First-principles data

La3 P1 Te2 [P-3m1, #164] by r2SCAN+rVV10 => compression modulus 66 GPa
graftonite-type Mn3(PO4)2 by r2SCAN+U => compression modulus 83 GPa
Co1 Ga1 Ge1 [P4/nmm, #129] by r²SCAN => compression modulus 133 GPa
Au1 Ba2 Ga2 [C2/c, #15] by r²SCAN => compression modulus 40 GPa
Ir1 Nb1 [Pmma, #51] by r²SCAN => compression modulus 272 GPa; vs experiment: Ir1 Nb1 (CuAu type, P4/mmm): bulk modulus 301 GPa
Ga1 P1 V6 [Pm-3, #200] by r²SCAN => compression modulus 200 GPa
Ca2 Pd1 Sn3 [Cm, #8] by r²SCAN => compression modulus 57 GPa
LiEu2Si3 [C2/m] by r²SCAN => compression modulus 55 GPa
C4 Ni13 Tm4 [Cmmm, #65] by r²SCAN => compression modulus 178 GPa
Au1 S4 V2 [Imm2, #44] by r²SCAN => compression modulus 59 GPa
Tl4CrI6 [Cccm] by r2SCAN+U+rVV10 => compression modulus 18 GPa
In2 S7 Sn3 [P2_1/m, #11] by r²SCAN => compression modulus 39 GPa